First-principles data

According to GGA-PBEsol, TaAl (P4/mmm) has a basal-plane ρλ of 15.84 10⁻¹⁶ Ω m² and a ρλ along the c-axis of 8.919 10⁻¹⁶ Ω m².
At the r²SCAN level, cubic platinum (No. 225) ((001) biaxial strain, ε = +1.2%) shows a basal-plane ρλ of 3.695 10⁻¹⁶ Ω m², a ρλ along the c-axis of 3.608 10⁻¹⁶ Ω m², an E(ε) − E(0) of 2.855 meV/atom and a mean in-plane stress (negative in compression) of 2.419 GPa.
According to r²SCAN, rocksalt zirconium nitride (No. 225) ((001) biaxial strain, ε = -2.25%) has a basal-plane ρλ of 6.360 10⁻¹⁶ Ω m², a ρλ along the c-axis of 6.775 10⁻¹⁶ Ω m², an E(ε) − E(0) of 26.25 meV/atom and a mean in-plane stress (negative in compression) of -16.26 GPa.
At the r²SCAN level, white tin (tin) ((001) biaxial strain, ε = +0.8%) shows a basal-plane ρλ of 8.274 10⁻¹⁶ Ω m², a ρλ along the c-axis of 9.600 10⁻¹⁶ Ω m² and a mean in-plane stress (negative in compression) of 0.646 GPa.
According to GGA-PBEsol, trigonal Cu-Ni-Al compound CuNiAl3 (No. 156) has a basal-plane ρλ of 13.09 10⁻¹⁶ Ω m², a ρλ along the c-axis of 18.09 10⁻¹⁶ Ω m², a ν_H of 0.225, a v_L (polycrystal) of 7.142 km s⁻¹, a polycrystalline transverse sound velocity of 4.256 km s⁻¹ and a Θ_D (elastic) of 582.8 K.
According to GGA-PBEsol, hexagonal W2MoC3 (tungsten molybdenum carbide) (No. 187) has a basal-plane ρλ of 19.39 10⁻¹⁶ Ω m², a ρλ along the c-axis of 25.20 10⁻¹⁶ Ω m², a ν_H of 0.215, a v_L (polycrystal) of 7.546 km s⁻¹, a polycrystalline transverse sound velocity of 4.547 km s⁻¹ and a Θ_D (elastic) of 689.2 K.
At the GGA-PBEsol level, bcc rubidium ((111) biaxial strain, ε = +0.8%) shows a basal-plane ρλ of 25.00 10⁻¹⁶ Ω m², a ρλ along the c-axis of 25.17 10⁻¹⁶ Ω m², an E(ε) − E(0) of 0.184 meV/atom and a mean in-plane stress (negative in compression) of 0.045 GPa.
According to GGA-PBEsol, trigonal silver oxide (No. 164) (constrained to the Ti2O lattice) has a basal-plane ρλ of 9.009 10⁻¹⁶ Ω m² and a ρλ along the c-axis of 8.757 10⁻¹⁶ Ω m².
At the r²SCAN level, fcc silver (under biaxial strain of +1.5% in the (001) plane, other dimensions fixed) shows a basal-plane ρλ of 8.630 10⁻¹⁶ Ω m², a ρλ along the c-axis of 8.631 10⁻¹⁶ Ω m², an E(ε) − E(0) of 4.842 meV/atom and a mean in-plane stress (negative in compression) of 2.953 GPa.
According to optB86b-vdW, rocksalt hafnium nitride (No. 225) (under uniaxial strain of +1% in the [001] direction) has a basal-plane ρλ of 6.492 10⁻¹⁶ Ω m², a ρλ along the c-axis of 6.728 10⁻¹⁶ Ω m², an E(ε) − E(0) of 1.925 meV/atom and an axial stress under uniaxial loading (tensile positive) of 5.514 GPa.
At the r²SCAN level, α-hafnium (at a pressure of 1 GPa) shows a basal-plane ρλ of 15.18 10⁻¹⁶ Ω m² and a ρλ along the c-axis of 12.12 10⁻¹⁶ Ω m².
At the GGA-PBEsol level, hcp calcium (No. 194) (hcp (A3) input geometry) shows a basal-plane ρλ of 26.85 10⁻¹⁶ Ω m², a ρλ along the c-axis of 15.82 10⁻¹⁶ Ω m² and a total energy with respect to the face-centered cubic phase of 1.93 meV/atom.
At the GGA-PBEsol level, gamma titanium aluminide ((001) biaxial strain, ε = +3%) shows a basal-plane ρλ of 8.078 10⁻¹⁶ Ω m², a ρλ along the c-axis of 11.11 10⁻¹⁶ Ω m² and a mean in-plane stress (negative in compression) of 4.266 GPa.
According to GGA-PBEsol, tetragonal lanthanum dicarbide ((001) biaxial strain, ε = +1.2%) has a basal-plane ρλ of 14.52 10⁻¹⁶ Ω m², a ρλ along the c-axis of 9.463 10⁻¹⁶ Ω m², an E(ε) − E(0) of 3.211 meV/atom and a mean in-plane stress (negative in compression) of 2.564 GPa.
At the GGA-PBEsol level, trigonal diniobium carbide (No. 164) shows a basal-plane ρλ of 19.44 10⁻¹⁶ Ω m², a ρλ along the c-axis of 19.55 10⁻¹⁶ Ω m², a ν_H of 0.387, a v_L (polycrystal) of 6.251 km s⁻¹, a polycrystalline transverse sound velocity of 2.683 km s⁻¹ and a Θ_D (elastic) of 376.2 K. Experiment gives NbC0.5 (alloy, rhombic) a Debye temperature of 662 K (calorimetric).
According to AM05, hexagonal molybdenum phosphide (No. 187) (under uniaxial strain of -0.8% in the [0001] direction) has a basal-plane ρλ of 12.19 10⁻¹⁶ Ω m², a ρλ along the c-axis of 8.849 10⁻¹⁶ Ω m², an E(ε) − E(0) of 1.208 meV/atom and an axial stress under uniaxial loading (tensile positive) of -3.435 GPa.